[r2SCAN meta-GGA] La₆AgIn₃ (P2₁/m): free-carrier plasma frequency = 1.51 eV, root mean square (RMS) electron velocity on the Fermi surface = 1.79 ×10⁵ m/s, ρλ = 42.2 ×10⁻¹⁶ Ω m², lowest plasma frequency ωp = 1.49 eV, max. plasma freq. = 1.53 eV, ρλ product along the best axis = 41.2 ×10⁻¹⁶ Ω m²
[r2SCAN meta-GGA] La2Rh2Ag (Immm): free-carrier plasma frequency = 3.66 eV, root mean square (RMS) electron velocity on the Fermi surface = 4.33 ×10⁵ m/s, ρλ = 17.1 ×10⁻¹⁶ Ω m², lowest plasma frequency ωp = 3.32 eV, max. plasma freq. = 3.87 eV, ρλ product along the best axis = 15.1 ×10⁻¹⁶ Ω m²
[r2SCAN meta-GGA] Mn5Ni8Sn3 (R-3m): free-carrier plasma frequency = 5.06 eV, root mean square (RMS) electron velocity on the Fermi surface = 4.85 ×10⁵ m/s, ρλ = 11.8 ×10⁻¹⁶ Ω m², lowest plasma frequency ωp = 4.47 eV, max. plasma freq. = 5.33 eV, ρλ product along the best axis = 10.9 ×10⁻¹⁶ Ω m²
[r2SCAN meta-GGA] PtCuAuZn (Pmmm): free-carrier plasma frequency = 6.02 eV, root mean square (RMS) electron velocity on the Fermi surface = 10.3 ×10⁵ m/s, ρλ = 14.8 ×10⁻¹⁶ Ω m², lowest plasma frequency ωp = 4.44 eV, max. plasma freq. = 6.80 eV, ρλ product along the best axis = 11.6 ×10⁻¹⁶ Ω m²
[r2SCAN meta-GGA] Mg₂Au₃ (Fdd2): free-carrier plasma frequency = 5.57 eV, root mean square (RMS) electron velocity on the Fermi surface = 8.95 ×10⁵ m/s, ρλ = 15.0 ×10⁻¹⁶ Ω m², lowest plasma frequency ωp = 5.45 eV, max. plasma freq. = 5.67 eV, ρλ product along the best axis = 14.4 ×10⁻¹⁶ Ω m²
[r2SCAN meta-GGA] Ta₃Mo₃N₄ (P4mm): free-carrier plasma frequency = 4.84 eV, root mean square (RMS) electron velocity on the Fermi surface = 5.82 ×10⁵ m/s, ρλ = 13.3 ×10⁻¹⁶ Ω m², lowest plasma frequency ωp = 1.26 eV, max. plasma freq. = 5.86 eV, ρλ product along the best axis = 9.13 ×10⁻¹⁶ Ω m²
[r2SCAN+rVV10] La₆AlSe₅ (C2/m): free-carrier plasma frequency = 3.35 eV, root mean square (RMS) electron velocity on the Fermi surface = 5.27 ×10⁵ m/s, ρλ = 23.8 ×10⁻¹⁶ Ω m², lowest plasma frequency ωp = 3.20 eV, max. plasma freq. = 3.54 eV, ρλ product along the best axis = 21.8 ×10⁻¹⁶ Ω m²
[r2SCAN meta-GGA] Hf₃NiPd₂Al₃ (P6̄2m): free-carrier plasma frequency = 3.07 eV, root mean square (RMS) electron velocity on the Fermi surface = 5.03 ×10⁵ m/s, ρλ = 26.7 ×10⁻¹⁶ Ω m², lowest plasma frequency ωp = 1.06 eV, max. plasma freq. = 5.11 eV, ρλ product along the best axis = 9.72 ×10⁻¹⁶ Ω m²
[r2SCAN+U] Ba3Ti2TaO9 (P-3m1): free-carrier plasma frequency = 1.68 eV, root mean square (RMS) electron velocity on the Fermi surface = 3.26 ×10⁵ m/s, ρλ = 59.4 ×10⁻¹⁶ Ω m², lowest plasma frequency ωp = 1.47 eV, max. plasma freq. = 1.77 eV, ρλ product along the best axis = 54.5 ×10⁻¹⁶ Ω m²
[r2SCAN meta-GGA] Zr4Ag3 (I4/mmm): free-carrier plasma frequency = 3.52 eV, root mean square (RMS) electron velocity on the Fermi surface = 4.44 ×10⁵ m/s, ρλ = 18.3 ×10⁻¹⁶ Ω m², lowest plasma frequency ωp = 2.80 eV, max. plasma freq. = 3.83 eV, ρλ product along the best axis = 15.1 ×10⁻¹⁶ Ω m²
[r2SCAN meta-GGA] Hf₂Co₃Si (P6₃/mmc): free-carrier plasma frequency = 3.25 eV, root mean square (RMS) electron velocity on the Fermi surface = 2.73 ×10⁵ m/s, ρλ = 13.9 ×10⁻¹⁶ Ω m², lowest plasma frequency ωp = 2.50 eV, max. plasma freq. = 4.38 eV, ρλ product along the best axis = 8.07 ×10⁻¹⁶ Ω m²
[r2SCAN meta-GGA] Am₆MoO₁₂ (R3̄): free-carrier plasma frequency = 0.19 eV, root mean square (RMS) electron velocity on the Fermi surface = 0.75 ×10⁵ m/s, lowest plasma frequency ωp = 0.18 eV, max. plasma freq. = 0.20 eV, transport spin polarization = 100 %
[r2SCAN meta-GGA] La2TiPd4Sb3 (P-4m2): free-carrier plasma frequency = 2.23 eV, root mean square (RMS) electron velocity on the Fermi surface = 3.15 ×10⁵ m/s, ρλ = 34.2 ×10⁻¹⁶ Ω m², lowest plasma frequency ωp = 1.16 eV, max. plasma freq. = 2.61 eV, ρλ product along the best axis = 25.4 ×10⁻¹⁶ Ω m²
[r2SCAN meta-GGA] Ti₄C₂SbSe (P6̄m2): free-carrier plasma frequency = 3.85 eV, root mean square (RMS) electron velocity on the Fermi surface = 4.27 ×10⁵ m/s, ρλ = 15.6 ×10⁻¹⁶ Ω m², lowest plasma frequency ωp = 2.73 eV, max. plasma freq. = 4.30 eV, ρλ product along the best axis = 12.3 ×10⁻¹⁶ Ω m²
[r2SCAN meta-GGA] ScZrCS (P6̄m2): free-carrier plasma frequency = 3.45 eV, root mean square (RMS) electron velocity on the Fermi surface = 3.83 ×10⁵ m/s, ρλ = 16.5 ×10⁻¹⁶ Ω m², lowest plasma frequency ωp = 1.32 eV, max. plasma freq. = 4.12 eV, ρλ product along the best axis = 11.8 ×10⁻¹⁶ Ω m²
[r2SCAN meta-GGA] SrAuZnGe₂ (I4̄m2): free-carrier plasma frequency = 4.95 eV, root mean square (RMS) electron velocity on the Fermi surface = 9.16 ×10⁵ m/s, ρλ = 18.9 ×10⁻¹⁶ Ω m², lowest plasma frequency ωp = 4.62 eV, max. plasma freq. = 5.11 eV, ρλ product along the best axis = 18.0 ×10⁻¹⁶ Ω m²
[r2SCAN meta-GGA] Pd₆GaAl₂ (P4₂/mnm): free-carrier plasma frequency = 5.31 eV, root mean square (RMS) electron velocity on the Fermi surface = 6.73 ×10⁵ m/s, ρλ = 13.3 ×10⁻¹⁶ Ω m², lowest plasma frequency ωp = 4.74 eV, max. plasma freq. = 5.58 eV, ρλ product along the best axis = 12.8 ×10⁻¹⁶ Ω m²
[r2SCAN meta-GGA] Ca3In12Ga (P4/mmm): free-carrier plasma frequency = 5.57 eV, root mean square (RMS) electron velocity on the Fermi surface = 8.87 ×10⁵ m/s, ρλ = 14.8 ×10⁻¹⁶ Ω m², lowest plasma frequency ωp = 4.16 eV, max. plasma freq. = 6.15 eV, ρλ product along the best axis = 12.4 ×10⁻¹⁶ Ω m²
[r2SCAN meta-GGA] Ho₈Rh₅C₁₂ (C2/m): free-carrier plasma frequency = 2.30 eV, root mean square (RMS) electron velocity on the Fermi surface = 3.99 ×10⁵ m/s, ρλ = 39.3 ×10⁻¹⁶ Ω m², lowest plasma frequency ωp = 1.64 eV, max. plasma freq. = 2.81 eV, ρλ product along the best axis = 27.5 ×10⁻¹⁶ Ω m²
[r2SCAN meta-GGA] NiPdGe₂ (P2₁/m): free-carrier plasma frequency = 4.93 eV, root mean square (RMS) electron velocity on the Fermi surface = 6.17 ×10⁵ m/s, ρλ = 13.9 ×10⁻¹⁶ Ω m², lowest plasma frequency ωp = 4.56 eV, max. plasma freq. = 5.34 eV, ρλ product along the best axis = 12.6 ×10⁻¹⁶ Ω m²
[r2SCAN meta-GGA] MgIrZn (Imma): free-carrier plasma frequency = 4.59 eV, root mean square (RMS) electron velocity on the Fermi surface = 5.48 ×10⁵ m/s, ρλ = 14.9 ×10⁻¹⁶ Ω m², lowest plasma frequency ωp = 2.90 eV, max. plasma freq. = 5.67 eV, ρλ product along the best axis = 10.2 ×10⁻¹⁶ Ω m²
[r2SCAN meta-GGA] Y₃Pt₁₂Ga (P4/mmm): free-carrier plasma frequency = 3.54 eV, root mean square (RMS) electron velocity on the Fermi surface = 3.38 ×10⁵ m/s, ρλ = 15.2 ×10⁻¹⁶ Ω m², lowest plasma frequency ωp = 2.39 eV, max. plasma freq. = 3.99 eV, ρλ product along the best axis = 12.2 ×10⁻¹⁶ Ω m²
[r2SCAN meta-GGA] V₂Pd₆Zn (Fmmm): free-carrier plasma frequency = 2.50 eV, root mean square (RMS) electron velocity on the Fermi surface = 2.25 ×10⁵ m/s, ρλ = 19.9 ×10⁻¹⁶ Ω m², lowest plasma frequency ωp = 2.43 eV, max. plasma freq. = 2.61 eV, ρλ product along the best axis = 19.8 ×10⁻¹⁶ Ω m²
[r2SCAN meta-GGA] Ti4AlC2P (P-6m2): free-carrier plasma frequency = 3.92 eV, root mean square (RMS) electron velocity on the Fermi surface = 3.87 ×10⁵ m/s, ρλ = 13.0 ×10⁻¹⁶ Ω m², lowest plasma frequency ωp = 2.62 eV, max. plasma freq. = 4.43 eV, ρλ product along the best axis = 10.5 ×10⁻¹⁶ Ω m²
[r2SCAN meta-GGA] Cr₂FeZnN (P4/mmm): free-carrier plasma frequency = 2.64 eV, root mean square (RMS) electron velocity on the Fermi surface = 2.51 ×10⁵ m/s, ρλ = 18.6 ×10⁻¹⁶ Ω m², lowest plasma frequency ωp = 0.66 eV, max. plasma freq. = 3.20 eV, ρλ product along the best axis = 12.7 ×10⁻¹⁶ Ω m²
[r2SCAN meta-GGA] Sc₆RhPd₂ (Immm): free-carrier plasma frequency = 1.62 eV, root mean square (RMS) electron velocity on the Fermi surface = 1.61 ×10⁵ m/s, ρλ = 34.1 ×10⁻¹⁶ Ω m², lowest plasma frequency ωp = 1.44 eV, max. plasma freq. = 1.71 eV, ρλ product along the best axis = 29.7 ×10⁻¹⁶ Ω m²
[r2SCAN meta-GGA] La₃RhPd (P1̄): free-carrier plasma frequency = 2.45 eV, root mean square (RMS) electron velocity on the Fermi surface = 2.75 ×10⁵ m/s, ρλ = 24.0 ×10⁻¹⁶ Ω m², lowest plasma frequency ωp = 2.16 eV, max. plasma freq. = 2.75 eV, ρλ product along the best axis = 19.3 ×10⁻¹⁶ Ω m²
[r2SCAN meta-GGA] CaAgAl₃ (I4mm): free-carrier plasma frequency = 5.35 eV, root mean square (RMS) electron velocity on the Fermi surface = 7.72 ×10⁵ m/s, ρλ = 14.0 ×10⁻¹⁶ Ω m², lowest plasma frequency ωp = 4.75 eV, max. plasma freq. = 5.63 eV, ρλ product along the best axis = 13.3 ×10⁻¹⁶ Ω m²
[r2SCAN meta-GGA] Mn₂Pd₆Au (Fmmm): free-carrier plasma frequency = 5.47 eV, root mean square (RMS) electron velocity on the Fermi surface = 5.78 ×10⁵ m/s, ρλ = 11.0 ×10⁻¹⁶ Ω m², lowest plasma frequency ωp = 5.26 eV, max. plasma freq. = 5.65 eV, ρλ product along the best axis = 10.1 ×10⁻¹⁶ Ω m²
[r2SCAN meta-GGA] Sr₃Al₄Si₂ (C2/m): free-carrier plasma frequency = 2.80 eV, root mean square (RMS) electron velocity on the Fermi surface = 4.93 ×10⁵ m/s, ρλ = 32.4 ×10⁻¹⁶ Ω m², lowest plasma frequency ωp = 2.36 eV, max. plasma freq. = 3.20 eV, ρλ product along the best axis = 24.4 ×10⁻¹⁶ Ω m²
[r2SCAN meta-GGA] La₆Ru₂Ag (C2/m): free-carrier plasma frequency = 2.35 eV, root mean square (RMS) electron velocity on the Fermi surface = 2.86 ×10⁵ m/s, ρλ = 27.3 ×10⁻¹⁶ Ω m², lowest plasma frequency ωp = 2.11 eV, max. plasma freq. = 2.68 eV, ρλ product along the best axis = 22.9 ×10⁻¹⁶ Ω m²
[r2SCAN meta-GGA] ordered Au₇In₀.₅Al₀.₅ (Amm2): free-carrier plasma frequency = 6.39 eV, root mean square (RMS) electron velocity on the Fermi surface = 9.80 ×10⁵ m/s, ρλ = 12.5 ×10⁻¹⁶ Ω m², lowest plasma frequency ωp = 6.13 eV, max. plasma freq. = 6.77 eV, ρλ product along the best axis = 11.3 ×10⁻¹⁶ Ω m²